## monoclinic CdCrO5P (C2/c)
HSE06 results
net magnetization: 0.00 μB/atom

## SeOF2 (Pca21)
r²SCAN+rVV10 results
net magnetization: 0.00 μB/atom

## Be2Si2AsP3 (C2)
r²SCAN+rVV10 results
net magnetization: 0.00 μB/atom

## cubic NTi3Zr (Pm-3m)
r2SCAN results
net magnetization: 0.00 μB/atom